{"compound": "α-cristobalite SiO2(101) with 4.9 single silanols per nm²", "system": "etch step (*NH)2(*O)SiF + HF(g) + H2O(g) → (*NH)(*O)SiF2···*NH2 + H2O(g) (HF adding across the Si-N back bond, with H2O as the proton's relay; NH in place of two of the site's O neighbours), 1.63 nm² cell", "method": "rev-vdW-DF2//r2SCAN+rVV10", "remark": "not checked against measurements; a better way to the gas may need less", "E_des of the gaseous product [eV]": 0.54}